We ran GGA-PBEsol on gallium aluminum oxide (GaAlO₃) in P2₁, no. 4 (uniaxial [100] strain of +1.5%) and found that its a-axis length is 5.699 angstrom, its lattice constant b is 4.999 angstrom, its unit-cell edge length c is 5.676 angstrom, its mass per unit volume is 3.432 g cm⁻³, its avg. NN distance rNN is 1.748 angstrom and its shortest O–neighbor distance in the first coordination shell is 1.699 angstrom.
We ran GGA-PBE on VF2 in P42/mnm (+1% biaxial strain in the (001) plane) and found that its lowest ω_opt(Γ) (< 0 if imaginary) is 79.52 cm^-1.
We ran r²SCAN on lutetium cobalt boride (LuCo₄B) in P6/mmm, no. 191 and found that its magnetic moment per atom is 0.76 μ_B/atom. In experiments on LuCo4B (P6/mmm), the saturation moment per atom is 0.357 μB.
We ran r²SCAN on TiSi₄C₅ in Imm2, no. 44 and found that its heat of formation is -0.28 eV atom⁻¹.
When PbCsBrCl₂ in P4/mmm, no. 123 is calculated with GGA-PBE, the atomic volume is 39.5 Å³ per atom.
When tetragonal ZrO₂ is calculated with revPBE, the calculated Eg (direct) is 4.183 eV. In the lab, ZrO2 (tetragonal, P42/nmc) shows a smallest direct gap of 5.87 eV (film, nanostructure, 5 nm layers in Al2O3 nanolaminate, Al2O3 absorption subtracted, optical transmission and reflection).
When ThNi₂ intermetallic in P6/mmm, no. 191 is calculated with PET-OMat-S (machine-learned potential), the heat of formation is -0.43 eV atom⁻¹.
We ran optB88-vdW on AgCu₂Sn intermetallic in Amm2, no. 38 (-1.5% isotropic strain within the (100) plane) and found that its calculated energy band gap is 0.00 eV.
We ran revTPSS on tin phosphide (SnP₂) in Pa-3, no. 205 and found that its mean density of states in a window of roughly ±0.4 eV centred on EF is 0.215 states/eV per atom.
When In4Al2P5Sb in Cm is calculated with PET-MAD-S 1.6 (machine-learned potential), the Debye temperature (elastic) is 304.6 K.
When strontium hafnium titanium oxide (Sr₃HfTi₂O₉) in Cmmm, no. 65 is calculated with GGA-PBEsol, the heat of formation is -3.34 eV atom⁻¹.
We ran GFN1-xTB (tight binding) on B₈N₇P in Pm, no. 6 (uniaxial [010] strain of +1.6%) and found that its strain energy per atom is 3.569 meV per atom and its uniaxial stress (tension positive) is 10.63 GPa.